DFT results

Compound & Symmetry & Case & Functional & ΔM$_{tot}$ per vacancy [Bohr magnetons] \\
\hline
TiS3 & P21/m & neutral S vacancy & r²SCAN+rVV10 & 0.00 \\